formula; symmetry; theory; result
AgY₃; P4/mmm; r2SCAN+SOC; mean atomic volume 29 Å³ per atom
A15 RhNb₃; -; PET-OMAD-S (machine-learned potential); enthalpy of formation -0.3 eV per atom